{"formula": "TaAs", "sg": "I41md", "case": "free-standing 0.59 nm thick (001) film, 4 atomic layers, unlike faces with the top one Ta-terminated, with 8.4 N atoms/nm² adsorbed in an ordered layer on the top face", "xc": "r2SCAN", "remark": "not checked against measurements; for the clean film: magnetic here, unlike the bulk, perhaps spuriously", "energy of adsorption per nitrogen atom from 1/2 N2, negative when bound, neglecting zero-point vibrations [eV]": -1.44}
{"formula": "TiSi2 (titanium disilicide)", "sg": "Fddd", "case": "unsupported 1.24-nm-thick nanosheet with (111) faces, made, with a the shortest axis and c the longest, 20 atomic layers, both faces Si-terminated and cut 0.28 Å above the next Si layer, with 4.4 N atoms/nm² adsorbed in an ordered layer on the top face", "xc": "PBEsol on rescaled r²SCAN geometries", "remark": "not checked against measurements; for the clean film: partly reconstructed from the ideal cut", "energy of adsorption per nitrogen atom from 1/2 N2, negative when bound, neglecting zero-point vibrations [eV]": -1.29}